compound; symmetry; case; method; remark; result
Ge3Si13; Pmm2; -; GW (G0W0@r2SCAN); -; "calculated maximum bandgap in the neighbourhood of the Fermi energy 1.001 eV; calculated highest occupied to lowest unoccupied eigenvalue gap 1.001 eV"
In5P3AsSb; Cm; -; HISS; -; "calculated maximum bandgap in the neighbourhood of the Fermi energy 0.906 eV; calculated highest occupied to lowest unoccupied eigenvalue gap 0.906 eV"
trigonal InNa3Cl6; -; tellurium on the chlorine site, 1 of 24 replaced; HISS; doubtful; calculated maximum bandgap in the neighbourhood of the Fermi energy 1.974 eV
AgBC4N4; P-43m; molybdenum on the silver site, 1 of 4 replaced; M06-2X; -; "calculated maximum bandgap in the neighbourhood of the Fermi energy 2.864 eV; total magnetization of the cell 1 μB; maximum local spin moment 0.256 μB"
Ag2Ga2Se3Po; C2; -; r2SCAN; -; "calculated maximum bandgap in the neighbourhood of the Fermi energy 0.508 eV; calculated highest occupied to lowest unoccupied eigenvalue gap 0.508 eV"
Li3NbO4; I-43m; N substituting for O (next to 3 Li and 3 Nb), 1 in 16; HSE06; -; "calculated maximum bandgap in the neighbourhood of the Fermi energy 2.517 eV; calculated highest occupied to lowest unoccupied eigenvalue gap 2.179 eV; total magnetization of the cell 1 μB; maximum local spin moment 0.526 μB"
Zn4Mg2S5Te; P3; -; vdW-DF-cx; -; "calculated maximum bandgap in the neighbourhood of the Fermi energy 2.458 eV; calculated highest occupied to lowest unoccupied eigenvalue gap 2.458 eV"
TeSe2; -; nanosheet; HSEsol; -; "calculated maximum bandgap in the neighbourhood of the Fermi energy 2.002 eV; calculated highest occupied to lowest unoccupied eigenvalue gap 2.002 eV"